First-principles data

| Formula | Case | Theory | QTAIM atomic charge of In in the ground state [e] | Shift in the QTAIM atomic charge of In from its value in the defect-free crystal [e] |
|---|---|---|---|---|
| ZB indium phosphide | mercury atom occupying an indium lattice site, charge -1, atom: In with 4 P at 2.53 to 2.57 Å, 4.2 Å from the defect | DFT (r2SCAN) | 0.82 | 0.00 |